Computed values

compound  case  method  remark  maximum of the total ionization cross section σ_ion(E) for electron collisions [Å²]  electron energy at the ionization cross section maximum [eV]
gaseous Cu(acac)(N2)  name: (acetylacetonato)(dinitrogen)copper  binary-encounter-Bethe (BEB) theory on G0W0 levels//ωB97X-D3(BJ)  not checked against measurements  22.7  89